DFT results

| Compound | Symmetry | System | Functional | Remark | Result |
|---|---|---|---|---|---|
| Cu8CdMg3 | P-4m2 | Cu_Mg^{0} (next to 12 Cu and 4 Mg), supercell of 24 atoms | GGA-PBEsol | - | electronic density of states near the Fermi level (within about 0.4 eV) 0.368 states/eV per atom |
| Al2GaScP4 | P4/mmm | (001) biaxial strain, ε_∥ = +3% | r²SCAN | - | electronic density of states near the Fermi level (within about 0.4 eV) 0.236 states/eV per atom |
| Mo2WTaS8 | P3m1 | V_S^{0} (site 2 of 8), supercell of 36 atoms | optB88-vdW | - | electronic density of states near the Fermi level (within about 0.4 eV) 0.164 states/eV per atom |
| NbSiC2 | P3m1 | - | SCAN | - | electronic density of states near the Fermi level (within about 0.4 eV) 0.242 states/eV per atom |
| Al4Ni3Co | Im-3m | Si_Al, 1 out of 16 | GGA-PBEsol | - | electronic density of states near the Fermi level (within about 0.4 eV) 0.539 states/eV per atom; electron spin polarization in an energy window around E_F -8.86 %; largest on-site spin moment 0.415 Bohr magnetons |
| WMoN2 | Pmm2 | Sb substituting for W, 25% Sb | GGA-PBE | - | electronic density of states near the Fermi level (within about 0.4 eV) 0.454 states/eV per atom |
| hexagonal diiron phosphide | - | V_P^{0} (site 2 of 2), supercell of 27 atoms | optB88-vdW | - | electronic density of states near the Fermi level (within about 0.4 eV) 0.923 states/eV per atom; electron spin polarization in an energy window around E_F -31.19 %; net spin magnetic moment per cell 28.52 Bohr magnetons; largest on-site spin moment 2.233 Bohr magnetons |
| MoFe | Pm-3m | - | DFT-LDA | - | electronic density of states near the Fermi level (within about 0.4 eV) 1.200 states/eV per atom; electron spin polarization in an energy window around E_F 34.15 %; largest on-site spin moment 1.763 Bohr magnetons |
| CoFe3Ti4 | Im-3m | - | GGA-PBEsol | - | electronic density of states near the Fermi level (within about 0.4 eV) 0.617 states/eV per atom; electron spin polarization in an energy window around E_F 19.17 %; largest on-site spin moment 0.562 Bohr magnetons; ΔE_mix vs. Pm-3m TiFe and Pm-3m TiCo 3.094 meV atom⁻¹ |
| Hf4CN3 | Cmmm | - | GGA-PBEsol | - | electronic density of states near the Fermi level (within about 0.4 eV) 0.251 states/eV per atom |
| HfN | Immm | - | r²SCAN | - | electronic density of states near the Fermi level (within about 0.4 eV) 0.284 states/eV per atom |
| CuSe2 | Pa-3 | neutral Se vacancy, 24-atom cell | GGA-PBEsol | - | electronic density of states near the Fermi level (within about 0.4 eV) 0.567 states/eV per atom |
| SnGeSe4 | P2/m | - | r²SCAN | - | electronic density of states near the Fermi level (within about 0.4 eV) 0.167 states/eV per atom |
| MnP-type nickel monosilicide | Pnma | As_Si, 25% As-doped | PW91 | - | electronic density of states near the Fermi level (within about 0.4 eV) 0.369 states/eV per atom |
| C14 SrMg2 | P63/mmc | Ca substituting for Sr, 1 in 12 | GGA-PBEsol | - | electronic density of states near the Fermi level (within about 0.4 eV) 0.730 states/eV per atom |
| HfSeTe | - | sheet | GGA-PBE | doubtful | electronic density of states near the Fermi level (within about 0.4 eV) 0.184 states/eV per atom |